Simulation summary

KYPdCl6 (potassium yttrium palladium chloride) (P312, #149) | r2SCAN+rVV10 shifted to the HSE06 gap | refractive index at 589 nm (across c): 1.83 | refractive index at 589 nm (along c): 1.79
Na5Sm4Si4O16F (I-4, #82) | r2SCAN shifted to the HSE06 gap | refractive index at 589 nm (across c): 1.73 | refractive index at 589 nm (along c): 1.72
C10H12Br2O4 (P2_1/c, #14) | r2SCAN+rVV10 shifted to the HSE06 gap | refractive index at 589 nm (at 38° from c): 1.60 | refractive index at 589 nm (along b): 1.79 | refractive index at 589 nm (at 29° from a): 2.12
BiSc2TaO8 (bismuth scandium tantalum oxide) (Cmmm, #65) | r2SCAN shifted to the HSE06 gap | refractive index at 589 nm (along a): 2.44 | refractive index at 589 nm (along b): 2.11 | refractive index at 589 nm (along c): 2.39